Calculated properties

* P63mc phase of AlN incorporating 1.3×10²¹ Pb atoms per cm³ in place of 2.78% of its Al atoms, periodically doped with neutral impurities, r2SCAN cell parameters from before doping, excluding SOC: LAK on r²SCAN geometries (remark: not checked against measurements) calculated mean energy of the minority-spin Pb s level in the gap (above the valence band edge) 3.76 eV, calculated bottom of the minority-spin Pb s level in the gap (above the valence band edge) 3.59 eV, calculated top of the minority-spin Pb s level in the gap (above the valence band edge) 3.85 eV, filling of the minority-spin Pb s level in the gap 0.0 %, share on Pb of the minority-spin Pb s level in the gap 36 %